Calculated properties

| compound | system | functional | remark | result |
|---|---|---|---|---|
| gas-phase dissociative electron attachment e⁻ + ScEt2(NH2) → ScEt(NH2) + C2H5⁻ | - | r2SCAN-D4//ωB97X-D3(BJ) | not checked against measurements | thermodynamic energy threshold E_thr at 0 K 3.16 eV |
| amorphous InGaZnO4 slab bearing 6.9 OH per square nanometer of surface | band of the O-H stretch of hydrogen-bonded OH bonded to two Zn (the lower in wavenumber of 2 such; one mode per cell) at the reacting site after the step O-MoO2Cl* + H2O → O-MoO2(OH)* + HCl (earlier: MoO2Cl2 binds at O-H and loses Cl as HCl), 1.2 nm² cell | rev-vdW-DF2 | such values missed their lab check in r2SCAN+rVV10; one small patch, and a learned potential made the glass; the product may have lower forms | harmonic vibrational frequency 3341 cm⁻¹ |
| a single Ni adatom on TiN(111), with a full layer of O in the places of the next N | - | r2SCAN+rVV10 | this method missed its lab check on metal adatoms; an idealized termination | adatom adsorption energy E_ads (gas-phase atom as zero, negative if bound) -2.515 eV |
| cubic boron nitride | vacant N site (VN), net spin 0 μB at charge +3 and 1 μB at charge +2 | DD-r2SCAN | such values missed their lab check | vertical emission energy for radiative capture of an electron by the defect in charge state +3 4.86 eV; vertical photoionisation energy for hole release from charge state +3 1.82 eV |
| reaction Ni(CH2CHCH2)* → Ni* + CH2CHCH2* on Si-terminated NiSi2(111) precovered with 15.6 Ni per nm² | 1.15 nm² cell | optB88-vdW//rev-vdW-DF2 | the same calculation in rev-vdW-DF2 missed its lab check on clean surfaces' barriers; the saddle has no imaginary mode on a rigid slab; DFT didn't follow the whole path; the clean surface's value is doubtful; it binds differently on the clean surface | TS energy shift, covered minus clean surface, gas-referenced 1.13 eV |
| α-Ga2O3:Ce (R-3c) with Ce_Ga on 3.12% of Ga sites, 1.3×10²¹ cm⁻³ | periodic array of neutral dopants, at the undoped r2SCAN lattice, no spin-orbit coupling | TASK on r2SCAN geometries | not checked against measurements; dopant states pin the Fermi level, so the carrier count is an estimate | mean energy of the minority-spin Ce f level in the conduction band (above the valence band edge) 6.91 eV; bottom of the minority-spin Ce f level in the conduction band (above the valence band edge) 6.65 eV; top of the minority-spin Ce f level in the conduction band (above the valence band edge) 7.43 eV; filling of the minority-spin Ce f level in the conduction band 0.0 %; share on Ce of the minority-spin Ce f level in the conduction band 88 % |
| interstitial O near the interface of Al2O3 on As-terminated In0.5Ga0.5As(001) | 3.1 Å into the In0.5Ga0.5As from interface 1, the upper As-terminated (001) face of In0.5Ga0.5As against Al2O3, bonded to 1 As + 1 Ga at charge 0, bonded to 1 Al + 1 Ga at charge -2 | HISS | one site in one model; a metastable level in HSE06; not converged with the cell's size; its depth differs with its charge; the same calculation in HSE06 missed its lab check | Fermi level position above the In0.5Ga0.5As VBM where the stable charge state changes between -1 and -2 0.75 eV |
| bare Pnma-NiSi(010) (shortest cell edge along b) | Cl atom (bonded to Ga) of intact adsorbed GaCl3, coverage 0.89 per nm² | r2SCAN on r2SCAN+rVV10 geometries | the thin slab distorts; the surface is metastable, as it has a lower form; partly dissociated, with a bond stretched by over 18%; at best metastable, as a reacted form is lower | ground-state QTAIM charge of Cl -0.57 e |
| an O vacancy near the interface of SiO2 on the polar faces of 4H-SiC | 1.2 Å into the amorphous SiO2 from interface 2, the C face, (000-1), of 4H-SiC against SiO2, total charge 0, reaction: Si-Si + H2O → Si-OH + H-Si | r2SCAN+rVV10 | one path at one site in one model; not checked against measurements | energy change from the isolated neutral site and gaseous H2O to the initial state -0.69 eV; ΔEFS vs. neutral site + H2O(g) -2.98 eV |
| individual H atom on the (0001) surface of Mg | - | r2SCAN+rVV10 | - | minimum adatom–Mg distance in the ground-state adsorption geometry 1.99 Å; adsorption height at the most stable site, measured from the clean surface's topmost atom 0.72 Å; abs(ms) of the adatom from Hirshfeld partitioning, lowest-energy adsorption site 0.00 Bohr magnetons; energy in the hcp hollow less that in the fcc hollow -0.019 eV |
| hydroxylated α-Al2O3(0001), with 15.3 bridging OH per nm² | surface O atom (bonded to H and 2 Al, and to Ti of the adsorbate; donating an H bond to O; 0.2 Å above the adsorbate-free surface's top heavy atom) beside intact adsorbed Ti(OEt)4, coverage 0.73 per nm² | r2SCAN+rVV10 | - | O-H bond distance 0.98 Å; minimum bond distance r_min(O–Al) 1.89 Å; longest O-Al bond distance 2.18 Å; surface–adsorbate O–Ti bond length 2.25 Å; H-to-acceptor separation in the H bond donated to oxygen 1.92 Å |
| a-Al2O3/a-In3GaZn2O8 stack | O atom (bonded to 1 H at 0.98 Å, 1 Ga at 1.97 Å, 1 Zn at 2.02 Å and 1 In at 2.42 Å; bonded to the added H; 1.6 Å into the amorphous In3GaZn2O8 from the interface) at an In vacancy with added H (charge +1; spin moment 1 μB; 1.6 Å into the amorphous In3GaZn2O8 from the interface) in a stack | HSE06 ΔSCF | atoms' shifts narrowly missed their lab check; one small model of the interface; the mean of any spin-split line; the passivant doesn't stay bonded at the defect | O 1s core-electron binding energy shift (ΔCEBE), zeroed at the interior average of the amorphous In3GaZn2O8 film without the defect 1.83 eV |